First-principles data

Formula & Space group & Case & Functional & Result \\
\hline
Na1 O2 Ru1 & Fd$\bar{3}$m, No. 227 & - & DFT-r2SCAN & theoretical density 6.09 g/cm^3; energy relative to competing phases 78 meV/atom; cohesive energy of the solid 4.56 eV atom⁻¹; total density of states (TDOS) at E$_F$ 0.32 per eV per atom \\
C1 Hf5 Zr4 & P6$_3$/mmc, No. 194 & no spin & DFT-r2SCAN & theoretical density 9.99 g/cm^3; cohesive energy of the solid 6.39 eV atom⁻¹; total density of states (TDOS) at E$_F$ 1.10 per eV per atom \\